{"compound": "Ti2Ge5C7", "space_group": "#160", "system": "(0001) in-plane biaxial strain of -2.4%", "method": "r2SCAN+D3(BJ)-ATM", "average volume per atom [A^3/atom]": 11.8}